{"compound": "Cr6LaS8", "space_group": "R-3, no. 148", "method": "DFT (LDA)", "density of states within about 0.4 eV of the Fermi energy [states/eV per atom]": 0.527}
{"compound": "Ni4Pt5Co4", "space_group": "I4/m, no. 87", "method": "DFT (r2SCAN)", "density of states within about 0.4 eV of the Fermi energy [states/eV per atom]": 0.863, "near-E_F spin polarization [%]": -64.38, "largest single-site spin moment (m_max) [Bohr magnetons]": 2.156}
{"compound": "orthorhombic WP2", "method": "r2SCAN+D3(BJ)-ATM+SOC", "density of states within about 0.4 eV of the Fermi energy [states/eV per atom]": 0.173}
{"compound": "In2La6NO", "space_group": "Fm-3m, no. 225", "system": "Zn_In, site fraction 1/8", "method": "DFT (PBEsol)", "density of states within about 0.4 eV of the Fermi energy [states/eV per atom]": 0.614}